Computed values

As vacancy close to the GaAs(110)/HfO₂ interface, IF 1, upper (110) GaAs face against HfO₂, depth 5.0 Å in GaAs, NN: 4 Ga by HSE (remark: one site in one model; the defect moves or rebonds away from this site) => net spin magnetic moment in charge state -2 1 μB, d_min(Ga–Ga) across the vacancy, q = -2 2.46 Å, largest Hirshfeld-projected spin on any one atom, an Ga atom, charge state -2 0.17 μB
amorphous Ga-Zn oxide (Ga:Zn = 1:2), O atom (bonded to 1 Ga and 3 Zn; 4.00 Å from the defect) at interstitial H (charge +1; as a hydroxyl; nearest metals Zn at 2.3 Å, Zn at 2.4 Å, Ga at 2.5 Å, Zn at 2.5 Å and Zn at 2.5 Å) by LAK on r2SCAN geometries (remark: such values missed their lab check; a learned potential made the glass) => ¹⁷O C_Q -3.30 MHz
molybdenite (molybdenum disulfide) (space group P6₃/mmc), complex formed by F replacing S and O replacing S, 2H polytype, at the measured lattice, charge -1, Cs symmetry, local vibrational mode: the highest of 4 by HSE => vibrational frequency in the harmonic approximation 535 cm-1
indium at the coincidence-lattice interface of rhodium (111) with the titanium-terminated (111) face of TiN, areal solute density 1/1.00 nm⁻², commensurate 16:13 surface cells, θ = 13.9°, ε(TiN) = -0.4%, -0.4% by r²SCAN (remark: this method missed its lab check; an idealized interface, with no sites tried inside the TiN; the conductor would break within itself first) => Δ(2γ_int) per solute atom in the Rice-Wang model, solute on the TiN fracture surface (negative = embrittling) 0.17 eV, shift in the work of separation per unit interface area due to segregation, for cleavage leaving the solute on TiN 0.03 J/m²
reaction Ni(CH2CHCH2)(Cp)* → Ni(CH2CHCH)(Cp)* + H* on Al/Ni-terminated NiAl(110) precovered with 22.4 Ni per nm², periodic surface cell of 0.94 square nanometres by harmonic transition-state theory on optB88-vdW//rev-vdW-DF2 (remark: the same calculation in rev-vdW-DF2 missed its lab check on clean surfaces' barriers; the surface itself rearranges; the layer rearranges into a higher form than its reference, and a lower one may exist; only an estimate, as no saddle converged; may be too fast, as any rise to the separated fragments isn't counted) => reactive sticking coefficient at 300 °C (log10) 0.0
β-silicon nitride (space group P6₃/m), complex formed by Hf replacing Si and a N vacancy, at the N site with 3 Si neighbors (average distance 1.73 Å), spin moment 0 μB in the -1 charge state and 1 μB in the -2 charge state, with the -2 charge state in a metastable structure by r²SCAN (remark: such energies were too low in their lab check) => Franck-Condon photoionization energy for electron release from charge -2 1.30 eV, vertical emission energy for radiative hole capture at charge state -2 3.69 eV, vertical hole photoionization energy of the defect in charge state -1 4.98 eV
decomposition of surface-bound Ru(cyclo-CCHCHCHCH) to adsorbed Ru and adsorbed cyclo-CCHCHCHCH on ruthenium (0001) by harmonic transition-state theory on rev-vdW-DF2 (remark: this method missed its lab check on barriers; an adsorbate's ring lies on the surface, and has nearly left its metal) => log10 of the rate constant of the forward reaction in s⁻¹ at 200 °C 4.9, log10 of the rate constant of the forward reaction in s⁻¹ at 300 °C 6.3, log10 of the rate constant of the forward reaction in s⁻¹ at 400 °C 7.4
hydrogen-passivated Ge(100)-2×1 surface with one hydrogen atom on each dimer atom, etch step (*Ge)Ge(OH)3 + H2O(g) + NH3(g) → *GeH + Ge(OH)4(g) + NH3(g) (H2O breaking the last Ge-Ge back bond, with NH3 as the proton's relay; once the site has reacted with 2 H2O), lateral cell size: 1.28 nm² by HSE06-D3(BJ)//r2SCAN+rVV10 (remark: not checked against measurements; may include the relief of strain in an etched pit) => E_rxn (non-interacting products minus non-interacting reactants) 0.39 eV, reaction energy from separated reactants to adsorbed products -0.31 eV, combined desorption energy of the two volatile products 0.70 eV
4H-SiC (space group P63mc), P on C's site next to vanadium (V, which isn't a vacancy) on Si's site, 4H polytype, charge 0, spin 1, on the quasi-cubic site of C and the quasi-cubic site of Si, about C3v symmetry, nucleus: Si with 3 C at 1.86 to 1.88 Å and 1 P at 2.15 Å, 3.72 Å from the atom with the most spin, mean of 3 alike by HSE (remark: the isotropic part lacks core polarization) => ²⁹Si HFC Axx (principal value of smallest magnitude) -8.14 MHz, ²⁹Si principal hyperfine coupling constant (intermediate in magnitude) -8.31 MHz, largest-magnitude principal value of the ²⁹Si hyperfine tensor -11.1 MHz
RuF₅* → RuF₄* + F* on a RuSi(110) slab (CsCl type, Ru/Si-terminated) with a preadsorbed I coverage of 4.1 nm⁻², periodic surface cell of 0.97 square nanometres by harmonic transition-state theory on RPBE//rev-vdW-DF2 (remark: the surface itself rearranges; an adsorbed state may be short-lived; it may split as it lands; the layer rearranges into a higher form than its reference, and a lower one may exist; no saddle, as the path falls straight to the products; may be too fast, as any rise to the separated fragments isn't counted) => log10 of the rate constant of the forward reaction in s⁻¹ at 200 °C 12.0, log10 of the rate constant of the forward reaction in s⁻¹ at 300 °C 12.2, log10 of the rate constant of the forward reaction in s⁻¹ at 400 °C 12.3
a-InGaZnO (In:Ga:Zn = 1:4:1), O atom (bonded to 2 In and 1 Ga at 1.83 to 2.11 Å), pristine, quenched model 6 by LAK on r2SCAN geometries (remark: such values missed their lab check; a learned potential made the glass) => ¹⁷O C_Q 4.30 MHz
Si₃H₈* dissociation into SiH₃SiH₂SiH₂* and H* on the Si-terminated (112) surface of tetragonal MoSi₂ with 5.6 preadsorbed I atoms per nm², periodic surface cell of 1.24 square nanometres by optB88-vdW//rev-vdW-DF2 (remark: not checked against measurements; the surface itself rearranges; the layer rearranges into a higher form than its reference, and a lower one may exist; the search may have missed a lower arrangement of the layer) => reaction energy with each species adsorbed separately 0.10 eV
interstitial O in amorphous InGaZnO4 (cooled at 3 K/ps), at a site where it rests at charge 0 as a peroxide ion, with O bonded to Ga at 2.01 Å, In at 2.19 Å, In at 2.30 Å, and O bonded to Zn at 1.96 Å, In at 2.42 Å by r²SCAN (remark: a learned potential made the glass; not checked against measurements, and a related check on crystals missed; one site in one model) => transition level ε(0/2−) measured from the VBM 0.76 eV
bare (110) face of InAs, Hf atom (in C6H18HfN3; bonded to 3 N, and to As of the surface) of the adsorbed product of the step Hf(NMe2)4 → Hf(NMe2)3* + NMe2*, 0.64 nm⁻² coverage by r2SCAN ΔSCF on r2SCAN+rVV10 geometries (remark: not checked against measurements; the product may have lower forms; less sure for a transition metal in a compound) => BE(Hf 4f7/2) − BE(Hf 4f7/2, Hf bonded to 4 N in gaseous Hf(NMe2)4) 0.00 eV, initial-state effect on the Hf 4f7/2 BE shift, referenced to Hf with 4 N neighbours in gas-phase tetrakis(dimethylamido)hafnium 1.41 eV, final-state (screening) contribution to the Hf 4f7/2 core-level shift relative to Hf bonded to 4 N in gaseous Hf(NMe2)4 -1.41 eV
tetragonal (P42/nmc) ZrO2 with N on 3.12% of the anion sites and compensating vacancies on 1.56% of the O sites, clamped to the polar phase's (001) plane at +2% biaxial strain, in its own lowest orientation, Zr32O61N2 cell by GGA-PBEsol (remark: the same calculation in r2SCAN+rVV10 missed its lab check; the tetragonal cell is distorted, and is tetragonal only on average) => energy above the polar Pca2_1 film -27.9 meV per formula unit
the reaction Hf(MeCp)* → Hf* + (MeCp)* on Hf/N-terminated HfN(100) by RPBE//rev-vdW-DF2 (remark: DFT didn't follow the whole path) => Ea from the adsorbed reactant 2.00 eV